Simulation summary

Calculations on the reaction C3H9OSi* + H* → C3H10OSi at a full inhibitor layer of (diethylamino)trimethylsilane (bound by SiMe3(NEt2) + H* → SiC3H9* + C4H11N; 2.8 per nm²) on amorphous SiO2 with 4.1 OH per nm² (1.45 nm² cell) with transition-state theory on optB88-vdW//r2SCAN+rVV10 (remark: r2SCAN+rVV10 missed its lab check on layers' densities and losses; a lower path may exist; an unconfirmed saddle; one patch of a glass that a learned potential made; the loss may only thin the layer; the slab has a lower form; with estimated vibrations) yield a lg(r<sub>net</sub> / s⁻¹) per site, competing pathways excluded, T = 150 °C of -6.0, a lg(r<sub>net</sub> / s⁻¹) per site, competing pathways excluded, T = 250 °C of -1.4, a lg(r<sub>net</sub> / s⁻¹) per site, competing pathways excluded, T = 350 °C of 1.2 and a lg(r<sub>net</sub> / s⁻¹) per site, competing pathways excluded, T = 450 °C of 2.9.